Q: What does r²SCAN give for a (010)-oriented surface of monoclinic Pt2 S2 Se1 Te1 (No. 8) (3.8 Å film) (remark: doubtful: it includes the strain energy of another functional's geometry)?
A: The surface energy is 0.59 J/m2.

Q: What does GGA-PBE give for a (101)-oriented surface of gamma-zirconium monohydride (No. 131) (10.9 Å film)?
A: The surface energy is 1.52 J/m2.

Task: estimate the r²SCAN result for a (11-20)-oriented surface of hexagonal hafnium vanadium nitride (HfVN2) (No. 187) (4.4 Å film).
Answer: surface energy 2.24 J/m2

Task: estimate the GGA-PBE result for a (10-10)-oriented surface of rhombohedral cadmium zirconium nitride (CdZrN2) (No. 166) (5.7 Å film) (remark: doubtful: it includes the strain energy of another functional's geometry).
Answer: surface energy 1.75 J/m2

Q: What does SCAN give for a (110)-oriented surface of tetragonal As1 Cu1 N2 (No. 122) (8.0 Å film) (remark: doubtful: it includes the strain energy of another functional's geometry)?
A: The surface energy is 0.94 J/m2.

Q: What does GGA-PBE give for the (001) surface of WCr2Si6 (C222) (6.4 Å film) (remark: doubtful: it includes the strain energy of another functional's geometry)?
A: The surface energy is 1.88 J/m2.

Task: estimate the WC result for a (111)-oriented surface of cubic Ni-Cu compound NiCu2 (No. 225) (6.3 Å film) (remark: doubtful: it includes the strain energy of another functional's geometry).
Answer: surface energy 0.96 J/m2

Q: What does MACE-MPA-0 (machine-learned potential) give for a (11-20)-oriented surface of rhombohedral magnesium zinc oxide (MgZnO2) (No. 166) (7.4 Å film)?
A: The surface energy is 1.72 J/m2.

Task: estimate the MACE-MPA-0 (machine-learned potential) result for the (010) surface of AlBN2 (Pmc21) (15.0 Å film).
Answer: surface energy 2.26 J/m2

Task: estimate the PET-MAD-S 1.6 (machine-learned potential) result for a (11-20)-oriented surface of trigonal As2 In3 P1 (No. 156) (8.6 Å film).
Answer: surface energy 0.60 J/m2

Q: What does GGA-PBE give for a (10-10)-oriented surface of trigonal Pd-Ni compound PdNi2 (No. 164) (11.4 Å film)?
A: The surface energy is 1.70 J/m2.

Task: estimate the PET-MAD-S 1.6 (machine-learned potential) result for the (11-20) surface of ferroelectric LiNbO3 (R3c) (7.7 Å film).
Answer: surface energy 1.30 J/m2

Q: What does MACE-MPA-0 (machine-learned potential) give for the (100) surface of HInO2 (Pmn21) (16.7 Å film)?
A: The surface energy is 1.15 J/m2.

Task: estimate the SevenNet-0 (machine-learned potential) result for the (110) surface of D03 Fe3Ga (Fm-3m) (8.0 Å film).
Answer: surface energy 1.48 J/m2

Q: What does MACE-MPA-0 (machine-learned potential) give for a (100)-oriented surface of orthorhombic platinum nickel silicide (PtNiSi2) (No. 31) (7.0 Å film)?
A: The surface energy is 1.59 J/m2.

Q: What does GGA-PBE give for a (010)-oriented surface of monoclinic indium gallium antimonide (In3GaSb4) (No. 8) (9.3 Å film)?
A: The surface energy is 0.35 J/m2.